HSE06 run on ZrO₂:Li (6.25 cat%) in the monoclinic P21/c phase with compensating V_O on 4.69% of sites, stress-free, one quasi-random Zr30Li2O61 cell (remark: not checked against measurements) finished: calculated band gap Eg (counting any defect levels) = 5.25 eV
B2GP-PLYP-D3(BJ)//ωB97X-D3(BJ) run on dissociative electron capture by gaseous MoF₂Cl to give MoFCl + F⁻ (remark: not checked against measurements) finished: reaction threshold energy from thermochemistry at 0 K = 1.97 eV
rev-vdW-DF2 run on bare monoclinic HfO₂(001) substrate, ordered monolayer of the phosphonic acid C18H39O3P (R-PO(OH)2 → RPO3H* + H*, R = octadecyl, H* on a surface anion) (remark: not checked against measurements; a small difference, which magnifies errors; at one density or more, protons moved, so the layer isn't quite the equation's product; at one density or more, includes a rearrangement of the surface) finished: differential reaction energy per molecule from 2.53 to 3.79 molecules/nm² (negative = favorable) = -4.5 eV
PBEsol ΔSCF on HSE06 geometries run on amorphous Al2O3 on amorphous In3GaZn2O8, O atom (bonded to 3 Al at 1.77 to 1.84 Å; 4.7 Å into the amorphous Al2O3 from the interface) in a stack (remark: atoms' shifts narrowly missed their lab check; one small model of the interface; includes this model's interface dipole) finished: O 1s core-electron binding energy shift (ΔCEBE), with the a-In₃GaZn₂O₈ interior average set to zero = 1.35 eV, initial-state (IS) term of the O 1s core-level shift (CLS) with the mean line inside the amorphous In₃GaZn₂O₈ taken as zero = -0.21 eV, final-state (relaxation) component of the O 1s chemical shift referenced to the mean peak position inside the amorphous In₃GaZn₂O₈ = 1.56 eV
LC-ωPBE-D3(BJ)/SMD//B3LYP-D4 run on aqueous oxidation of the Si-H bond of Si(SiH3)(CH3)(OH)-H (a cluster model of silicon with carbon) by HO2⁻, 3 further explicit waters, etchant at 1 mol/L, multistep oxidation (remark: this method missed its lab check; the change with temperature is unreliable) finished: base-10 logarithm of the per-bond Eyring rate in s⁻¹ at 80 °C and an etchant concentration of 1 mol L⁻¹ = -1.3
harmonic transition-state theory on r²SCAN+rVV10//rev-vdW-DF2 run on reaction Mo(N(CH3)2)2* → Mo(N(CH3)2)* + N(CH3)2* on Si-terminated tetragonal MoSi2(112) (remark: the same calculation in rev-vdW-DF2 missed its lab check on barriers; no saddle was found on the path) finished: log10(k1/s⁻¹), forward step, T = 200 °C = 2.9, log10(k1/s⁻¹), forward step, T = 300 °C = 4.8, log10(k1/s⁻¹), forward step, T = 400 °C = 6.2, log10 of the reverse reaction rate per site in s⁻¹ at unit coverages and 300 °C = 6.0
HSE06 run on O-O dimer formed by self-trapped holes (peroxide, defect charge +2) in an amorphous oxide with cation ratio In:Ga:Zn = 1:3:2, on atoms within a few Å of an O site at the top of the valence band, originally bonded to Ga at 1.82 Å, Zn at 1.91 Å, Zn at 2.07 Å (remark: a learned potential made the glass; not checked against measurements, and a related check on crystals missed; a single hole may be bound too weakly; one site in one model) finished: effective two-electron correlation energy (U_eff) = -0.81 eV
TASK on r²SCAN geometries run on SnO2 (P42/mnm) with Mo on 2.08% of the Sn sites (5.7×10²⁰ cm⁻³), periodic array of neutral dopants, at the undoped r2SCAN lattice, no spin-orbit coupling (remark: not checked against measurements) finished: calculated mean energy of the lowest majority-spin impurity band in the gap (above the valence band edge) = 1.63 eV, calculated bottom of the lowest majority-spin impurity band in the gap (above the valence band edge) = 1.62 eV, calculated top of the lowest majority-spin impurity band in the gap (above the valence band edge) = 1.63 eV, occupancy f of the lowest majority-spin impurity band (IB) in the gap = 100 %, share on Mo of the lowest majority-spin impurity band in the gap = 77 %, share on Mo's neighbors of the lowest majority-spin impurity band in the gap = 8 %
HSE06 run on cubic TeZn, Mgᵢ defect finished: dNN(Mg–Zn) at q = +2 = 2.82 Å
r²SCAN+rVV10 run on bare Cu(100), reaction Hf(NEtMe)4 → C12H31HfN4* + H* (by C-H scission; Hf(NEtMe)4 = tetrakis(ethylmethylamido)hafnium), 1.01 nm² cell (remark: this method missed its lab check on barriers; crowded by its periodic images) finished: surface reaction barrier starting from the adsorbed state = 0.99 eV, apparent barrier (transition state vs. separated reactants) = -1.23 eV
ωB97M-V//ωB97X-D3(BJ) run on the gas-phase dissociative ionization e⁻ + HtBu-amd → (CH3)2CNHC(CH3)NC(CH3)3 + CH3⁺ + 2 e⁻, parent molecule: N,N'-di-tert-butylacetamidine finished: reaction threshold energy from thermochemistry at 0 K = 13.27 eV
r²SCAN-D4//ωB97X-D3(BJ) run on Cl-loss channel forming TiCl₂I⁻ in DEA to gaseous TiCl₃I (remark: not checked against measurements) finished: reaction threshold energy from thermochemistry at 0 K = 2.11 eV
harmonic transition-state theory on optB88-vdW//rev-vdW-DF2 run on CHCHCH(ads) → CHCHC(ads) + H(ads) on the Rh(211) surface (remark: the same calculation in rev-vdW-DF2 missed its lab check on barriers) finished: log10(k1/s⁻¹), forward step, T = 200 °C = 11.1, log10(k1/s⁻¹), forward step, T = 300 °C = 11.5, log10(k1/s⁻¹), forward step, T = 400 °C = 11.7, log10 of the reverse reaction rate per site in s⁻¹ at unit coverages and 300 °C = 6.3
LAK on r²SCAN geometries run on Ge (Fd-3m) doped with 1.56 at.% substitutional Al (6.8×10²⁰ cm⁻³), periodic array of neutral dopants, at the undoped r2SCAN lattice, no spin-orbit coupling, conduction band edge taken at L (remark: the same calculation in HSE06 missed its lab check) finished: calculated hole-induced band gap change in the pristine host (jellium model, equal carrier density) = 0.003 eV, optical band gap widening (undoped host, same hole concentration, jellium background) = 0.592 eV, optical effective mass of the undoped host with the same number of holes in a jellium background = 0.297 m_e, unscreened plasma energy of the undoped host at the same hole concentration with a jellium background = 1.78 eV
r²SCAN run on amorphous indium gallium zinc oxide with an atomic ratio of In:Ga:Zn = 2:1:2, Ga atom (bonded to 4 O; 3.50 Å from the defect) at an O vacancy holding one H (charge -1; as H on metal; the missing O was bonded to 2 In, 1 Ga and 1 Zn; nearest metals Zn at 1.9 Å, In at 2.0 Å, In at 2.5 Å, Ga at 2.6 Å and Zn at 3.2 Å) (remark: not checked against measurements; a learned potential made the glass; metals trap two of the electrons, and in HSE06 such forms are almost never as stable as charge +1; without the cell's charged background, about 0.2 eV higher per unit of positive charge; with the core hole its sign may differ) finished: Ga 1s XPS binding energy shift (initial-state approximation) referenced to the mean of all Ga sites in the defect-free film = -0.11 eV, initial-state chemical shift of the Ga 1s XPS binding energy from the same atom's defect-free value = -0.10 eV
LAK on r²SCAN geometries run on amorphous indium gallium zinc oxide with an atomic ratio of In:Ga:Zn = 3:1:2, O atom (bonded to 2 In and 2 Zn at 1.98 to 2.16 Å), defect-free, quenched sample 6 (remark: such values missed their lab check; a learned potential made the glass) finished: C_Q(¹⁷O) = 2.63 MHz
HSE06 run on F_Se point defect in suspended monolayer 1T-ZrSe₂ (remark: a shallow level, mostly set by the cell's size; depends on the cell's size; such values missed their lab check) finished: (1+/0) donor level above the valence band = 1.03 eV, donor ionization energy (1+/0) = 0.17 eV, ε(+1/0) − E_vac = -5.15 eV
rev-vdW-DF2 on r²SCAN+rVV10 geometries run on hydrogenated amorphous silicon carbide (SiC:H) with 42% H (modelled as Si40C44H60), reaction Si-H + HCl → Si-Cl + H2 of one molecule with one Si-H bond, lowest found in a search over such bonds (remark: the same calculation in r2SCAN+rVV10 missed its lab check on reaction energies; the glass is a bond-switching model) finished: ΔEr (free gas + empty glass → reacted glass + free gaseous byproduct, < 0 if favorable) = -1.09 eV
RPBE-D3//r²SCAN+rVV10 run on SnCl4 adsorbed on Si(100)-(2×1), with one H on each dimer atom, coverage 0.85 per nm², intact (remark: not checked against measurements; at best metastable, as a reacted form is lower in r2SCAN+rVV10) finished: ΔE_ads (negative means binding) = -0.34 eV
PBEsol on r²SCAN+rVV10 geometries run on dopant–vacancy pair (Fe on Ti, vacancy on O) at the 180° domain wall parallel to (100) in tetragonal PbTiO₃, with a and b clamped to SrTiO3, charge +1, defect at (0.5, 0.5, 0.5) and (0.5, 0, 0.5) of the non-polar parent's cell, one defect per 65 Å² of wall (remark: not checked against measurements; uncorrected for its images' field, which can attract the wall) finished: domain-wall binding energy of the defect (positive = bound) = 0.259 eV, magnitude of ΔE between the domains on either side of the wall = 0.001 eV
DD-r²SCAN run on 3C-SiC (F-43m), N on C's site, in its lowest form at each charge (remark: not checked against measurements) finished: Ω_rel for q = +1 with EF at the valence-band maximum = -2.9 Å^3, relaxation volume at charge +1, Fermi level at the bottom of the conduction band = -3.2 Å^3, biaxial strain coefficient of the formation energy ((001) plane, tensile strain positive) in charge state +1, Fermi energy at the valence-band maximum = 57 meV/%, strain coefficient of the formation energy for uniaxial stress along [110], tension positive, charge state q = +1, EF = VBM = 30 meV/%
PBEsol ΔSCF on r²SCAN geometries run on tungstenite (S₂W) (P6₃/mmc), N_S defect, 2H polytype, at the measured lattice, charge -1, atom: W with 1 N at 2.03 Å and 5 S at 2.41 to 2.42 Å, 2.0 Å from the defect (remark: such values missed their lab check, which had only other elements) finished: W 4f binding energy shift with respect to the pristine bulk = -0.43 eV
HSE06 run on BN (F4̄3m), As_B defect, charge +2 (remark: from a small supercell, whose images affect the defect strongly) finished: onsite force constant Φii of the arsenic atom along any direction = 55.6 eV/Å²
RPBE on rescaled r²SCAN geometries run on AsNb (I4₁md), freestanding 0.69-nm-thick (100)-oriented thin film, 4 atomic layers (remark: this method missed its lab check on elements' work functions) finished: work function Φ = 4.41 eV
B3LYP-D4/C-PCM run on Si(OH)₃-CH₂Si(OH)₃ dissolved in water, before any attack on the bond shown by the dash finished: silicon–carbon separation along the bond to the leaving group = 1.850 Å
ωB97M-V/SMD//B3LYP-D4 run on the second transition state in the aqueous cleavage of the Ti-N bond of Ti(OH)3-NHTi(OH)3 (a cluster model of the oxidised surface of a nitride of Ti) by F⁻, 3 further explicit waters, etchant at 1 mol/L, a path on which the metal first binds the new group; at this point: Ti-N breaks finished: Wiberg bond index of the Ti–N bond to the leaving group = 0.07, IAO charge on the central Ti atom = 1.46 e, intrinsic atomic orbital (IAO) charge of the departing nitrogen = -0.92 e
RPBE run on 3-atom palladium cluster supported on bare β-Mo₂N(001), lowest form found, unreacted with the surface (remark: the same calculation in r2SCAN+rVV10 missed its lab check) finished: Eb = [n E_adatom/slab − E_cluster/slab − (n − 1) E_slab]/n = -0.25 eV, per-atom atomization energy of the supported cluster, to free atoms and the bare surface = 3.08 eV
r²SCAN on HSE06 geometries run on alpha-Al₂O₃ (R3̄c), V_O-V_O, charge -1, spin 1/2, about Ci symmetry, nucleus: Al with 5 O at 1.88 to 1.98 Å, 2.86 Å from the atom with the most spin, mean of 2 alike (remark: the isotropic part lacks core polarization) finished: isotropic ²⁷Al HFCC = 39.5 MHz, b(²⁷Al) = (A∥ − A_iso)/2 = 2.21 MHz
r²SCAN run on Al-substituted Ti site in an a-HfO₂ stack with TiN(001) electrodes on both sides and 5.2 more O per square nanometre, 0.9 Å from the electrode's outer plane at interface 1, at a site bonded to 5 N + 1 O, 8.6×10¹³ per cm² (remark: one site in one model; the defect moves or rebonds away from this site; includes another atom's leaving its site; includes a wider rearrangement of the stack; not checked against measurements) finished: E_f(EF = electrode Fermi level) vs. fcc Al and hcp Ti = 0.75 eV
TASK on r²SCAN geometries run on Al-substituted 4H-SiC (P63mc, 2.78% of C atoms replaced, dopant density 1.3×10²¹ cm⁻³), periodic array of neutral dopants, site beside 4 Si (quasi-cubic), at the undoped r2SCAN lattice, site symmetry 3m, no spin-orbit coupling (remark: not checked against measurements; another form is close in energy, and other methods may prefer it) finished: percentage contribution of aluminum to the conduction band minimum (CBM) = 1.5 %, Ec(minority spin) − Ec(majority spin) = 0.034 eV
r²SCAN on PBEsol geometries run on Cr3Si (Pm-3n), randomly placed Si atoms on Cr sites, 6.2 per 100 lattice sites, or 8% of the Cr sites finished: rough proportion of the projected density of states (PDOS) at the Fermi energy due to chromium = 99 %, rough proportion of the projected density of states (PDOS) at the Fermi energy due to silicon = 1 %
r²SCAN+rVV10 run on wurtzite GaN with Mg on 16.7% of the cation sites and Ti on 16.7% of the cation sites, (0001) film at -2% biaxial strain, one quasi-random Ga32Mg8Ti8N48 cell finished: mean net Bader charge of Ga = 1.66 e, mean net Bader charge of Mg = 1.69 e, mean net Bader charge of Ti = 2.03 e, mean net Bader charge of N = -1.73 e